Calculated properties

At the PBE0-D3(BJ) on a saddle from the learned potential OrbMol-v2 level, the gas-phase reaction MoOCl4 + Si(OH)3(Si(OH)3) → MoO(Si(OH)3)Cl3 + SiCl(OH)3 (second reactant: a molecular model of an oxygen vacancy, which is an Si-Si bond; surface modeled: silica) (remark: not checked against measurements; DFT didn't confirm this saddle) shows a transition-state electronic energy relative to the separated reactants (singlet path) of 97.1 kJ/mol.